compound; space group; theory; energy of formation [eV/atom]
Co4Al11; P-1; r²SCAN; -0.31
Ti2CuAu; P4/mmm; r²SCAN; -0.27